| Compound | Space group | Case | Method | Result |
|---|---|---|---|---|
| L21 VMn2Si | - | at 7.5 gigapascals | PET-OMat-S (machine-learned potential) | average volume per atom 11.0 Å^3/atom |
| Zn3CdO2S2 | C2 | +1% biaxial strain in the (001) plane | evGW@r2SCAN | theoretical bandgap energy 2.57 eV |
| Ti2Zr3WC3 | P3m1 | - | PBEsol | theoretical bandgap energy 0.00 eV |
| Fr2KLuI6 | #225 | - | PBEsol | ⟨ε∞⟩ 3.499; zero-frequency electronic refractive index (directional average) 1.871; birefringence Δn (ne − no) 0.000 |
| BaInO6I | P312 | - | PET-MAD-S 1.6 (machine-learned potential) | G_VRH 34.67 GPa; Hill Young's modulus EH 91.55 GPa; elastic modulus C11 173.3 GPa; elastic modulus C12 94.34 GPa; elastic modulus C13 48.00 GPa; elastic modulus C33 94.91 GPa |
| NbMo2C2 | #166 | - | PBEsol | lowest optical phonon frequency at Γ (imaginary shown as negative) 115.3 1/cm |
| ordered In0.25Al0.75P0.25As0.75 | #25 | at 2 gigapascals | r²SCAN | total (electronic + ionic) dielectric constant 10.8 |
| AgTlI2 | I4/mcm | at 4 GPa | DD-r2SCANH | theoretical bandgap energy 2.11 eV |
| YMg5 | P6/mmm | - | MACE-MPA-0 (machine-learned potential) | ΔHf 0.02 eV/atom |
| ordered CsBeBr1.5Cl1.5 | #1 | - | PBEsol | vt (polycrystal) 1.093 km/s; Debye temperature from elastic constants 115.8 K |
| Sc2AsTe | #194 | -3% (0001) biaxial strain | optB88-vdW | average volume per atom 22.3 Å^3/atom |
| B11 TiAu | - | [110], [001] shear strain component = +3.38% | HSE12 | theoretical bandgap energy 0.00 eV |